DFT results

At the DFT (r2SCAN) level, Al3 B2 N4 Sb1 in R3m shows an electronic density of states near the Fermi level (within about 0.2 eV) of 0.078 states/eV per atom. According to DFT (PBEsol), Ta2Li in P21/m (on the lattice of Ta2Cu) has an electronic density of states near the Fermi level (within about 0.2 eV) of 1.060 states/eV per atom. According to vdW-DF2, Y2LuAlO in P4/mmm (at 15 GPa) has an electronic density of states near the Fermi level (within about 0.2 eV) of 0.533 states/eV per atom. According to hybrid DFT (HSE06), Al3 Pt1 Ti1 W1 in Amm2 has an electronic density of states near the Fermi level (within about 0.2 eV) of 0.214 states/eV per atom.